Calculated properties

PBE0-D3(BJ)//ωB97X-D3(BJ) gives the gas-phase dissociative ionization e⁻ + TeCl(NiPr2) → TeCl⁺ + NiPr2 + 2 e⁻ (remark: not checked against measurements) a minimum energy thermochemically required for the reaction at 0 K of 10.78 eV.
ωB97M-V//ωB97X-D3(BJ) predicts that the gas-phase dissociative electron attachment e⁻ + AlMe2(hmds) → AlMe(hmds)⁻ + CH3 (hmds: bis(trimethylsilyl)amido) (remark: not checked against measurements) has a minimum energy thermochemically required for the reaction at 0 K of 2.46 eV.
r2SCAN-D4//ωB97X-D3(BJ) predicts that gas-phase DEA to GeF(hmds) forming GeF⁻ + hmds (hmds: bis(trimethylsilyl)amido) (remark: not checked against measurements) has a minimum energy thermochemically required for the reaction at 0 K of 2.76 eV.
CCSD(T)//ωB97X-D3(BJ) predicts that the gas-phase ion-pair formation e⁻ + SbCl2(NMe2) → SbCl2⁻ + NMe2⁺ (rearranged) + e⁻ (remark: not checked against measurements; a ground state's spin is unsure) has a minimum energy thermochemically required for the reaction at 0 K of 6.32 eV.
B2GP-PLYP-D3(BJ)//ωB97X-D3(BJ) gives the gas-phase dissociative electron attachment e⁻ + SbH2(OSiMe3) → SbH(OSiMe3)⁻ + H (remark: not checked against measurements) a minimum energy thermochemically required for the reaction at 0 K of 1.34 eV.
PBE0-D3(BJ)//ωB97X-D3(BJ) predicts that the gas-phase dissociative ionization e⁻ + ZrH(iPr)3 → ZrH(iPr)2⁺ (rearranged) + iPr + 2 e⁻ (remark: not checked against measurements) has a minimum energy thermochemically required for the reaction at 0 K of 7.80 eV.
r2SCAN-D4//ωB97X-D3(BJ) predicts that the gas-phase dissociative electron attachment e⁻ + CoCp(thf) → Co(thf) + Cp⁻ (thf: tetrahydrofuran) (remark: not checked against measurements) has a minimum energy thermochemically required for the reaction at 0 K of 1.76 eV.
ωB97M-V//ωB97X-D3(BJ) predicts that the gas-phase dissociative ionization e⁻ + Fe(C2Me2)(CO)4 → Fe(CO)4⁺ + MeC≡CMe + 2 e⁻ (C2Me2: 2-butyne) (remark: not checked against measurements; far from the other functionals; the double hybrid and the other functionals disagree; a ground state's spin is unsure) has a minimum energy thermochemically required for the reaction at 0 K of 7.95 eV.